Calculated properties

compound; symmetry; functional; computed band gap [eV]
orthorhombic In4AlSb4As; Imm2; r²SCANh; 0.7